DFT results

With hybrid DFT (HSE06), we obtain for C₄H₇I₂NS₂ in No. 9 an E_f of -0.1 eV atom⁻¹.
Calculations on Ir₂P₂Y in No. 129 with DFT (LDA) yield a cell volume per atom of 16 Å³/atom.
Calculations on Cl₄In₂KTl in No. 10 with DFT-PBEsol yield a calculated density of 4.108 g/cm3, a mean NN distance of 3.129 Å, a cell parameter a of 7.694 Å, a b-axis lattice constant of 4.439 Å, a lattice constant c of 7.713 Å and an angle between the a and c axes of the conventional cell of 109.4 deg.
Calculations on carbon dioxide-I with rVV10 (remark: doubtful) yield a directional harmonic mean hole mass ⟨1/m_h*⟩⁻¹ of 4.194 m₀.
With MS-B86bl, we obtain for Fe₂Ga₂Ir₂TiZr in No. 82 a theoretical bandgap energy of 0.0 eV.
With PBEsol+U, we obtain for MgNiSn2O6 in R3 (spins ferromagnetic) a cell volume per atom of 11 Å³/atom.
With MACE-MPA-0 (machine-learned potential), we obtain for Bi₂Ge₃Se₂Te₄ in No. 160 (remark: doubtful: it includes the strain energy of another functional's geometry) an E_f of -0.2 eV atom⁻¹.
With DFT-PBEsol, we obtain for B₂Ru₃ in No. 74 a theoretical bandgap energy of 0.0 eV.
With GAM, we obtain for AlCo₄Mn₃ in No. 65 an electronic DOS in a window of about ±0.2 eV centered on the Fermi energy of 1.106 states/eV per atom, an electron spin polarization in an energy window around E_F of -3.77 % and a largest local magnetic moment (spin contribution) of 3.016 μB.
Calculations on BiCoRh₂ in No. 139 with hybrid DFT (HSE06) (remark: doubtful: it relaxed to a cell whose proportions differ from the given one's by over 8%) yield a lowest Γ-point phonon frequency excluding acoustic modes (imaginary reported as negative) of 100.1 cm^-1.
With DFT (r2SCAN), we obtain for IrLa₈RuZn₆ in No. 65 a cell volume per atom of 25 Å³/atom.
With DFT (LDA), we obtain for CoFeMnNi in No. 119 (P = 3 GPa) an electronic DOS in a window of about ±0.2 eV centered on the Fermi energy of 1.315 states/eV per atom, a mean magnitude of the group velocity on the Fermi surface of 2.336 10⁵ m/s, an electron spin polarization in an energy window around E_F of 17.37 %, a largest local magnetic moment (spin contribution) of 1.613 μB, a magnetocrystalline anisotropy energy E_MCA (positive favors an easy axis) of 0.024 meV/atom and a K_MCA (> 0 for an easy axis) of 0.388 MJ/m³.
Calculations on C₂₀H₁₈F₂N₂O₄ in No. 2 (P = 1 GPa) with HSE06+D3(BJ) (remark: doubtful: the cell isn't fully relaxed) yield a theoretical bandgap energy of 2.2 eV.
With MN15-L, we obtain for TiFe3Al2 in P4/mmm (-3.6% biaxial strain in the (001) plane, other dimensions held) a net magnetic moment μ of 0.3 μB per atom.
Calculations on AlNb₂TaV₂ in No. 12 (shear strain of +1.5% between the [001] and [010] directions) with DFT-PBEsol yield an electronic DOS in a window of about ±0.2 eV centered on the Fermi energy of 0.939 states/eV per atom, an elastic strain energy of 0.804 meV/atom and a τ_shear of 1.092 GPa.
With DFT-PBEsol, we obtain for CuFePd₂ in No. 139 (90° spiral magnetic order) a largest local magnetic moment (spin contribution) of 3.152 μB, a ΔE vs. the FM-start solution of 89.29 meV per Fe atom and an electronic DOS in a window of about ±0.4 eV centered on the Fermi energy of 0.720 states/eV per atom.
With EAM (force field), we obtain for CoNiAl2 in I4/mmm a cell volume per atom of 13 Å³/atom.
Calculations on Ag₅F₈In in No. 12 with hybrid DFT (HSE06) yield a cell parameter a of 10.33 Å, a b-axis lattice constant of 7.518 Å, a lattice constant c of 7.247 Å, a calculated density of 5.680 g/cm3, a mean NN distance of 2.223 Å and an angle between the a and c axes of the conventional cell of 123.1 deg.
With PET-OMat-S (machine-learned potential), we obtain for CdMnPdTi in No. 47 (remark: doubtful: it relaxed to a cell whose proportions differ from the given one's by over 8%) a cell volume per atom of 16 Å³/atom.
Calculations on titanium orthosilicate in No. 47 (biaxially strained by -3% in the (001) plane) with DFT-PBEsol yield a cell parameter a of 2.714 Å, a b-axis lattice constant of 6.073 Å, a lattice constant c of 6.359 Å, a calculated density of 4.435 g/cm3, a mean NN distance of 1.799 Å and a shortest bond length from Ti to its first coordination sphere of 1.861 Å.
Calculations on GaO₃Sc in No. 148 with DFT-PBEsol yield a cell volume per atom of 11 Å³/atom.
With r²SCAN+D3(BJ)-ATM, we obtain for C5H4N2Se2 in P21/m a theoretical bandgap energy of 0.0 eV.
Calculations on Al₄CoGe₂Sc₂ in No. 139 with r²SCAN-L yield an electronic DOS in a window of about ±0.2 eV centered on the Fermi energy of 0.258 states/eV per atom.
Calculations on Ga₃Y in No. 221 (ε_biax = -3% in the (001) plane, all other strains zero) with DFT (r2SCAN) (remark: doubtful) yield a mean magnitude of the group velocity on the Fermi surface of 7.512 10⁵ m/s.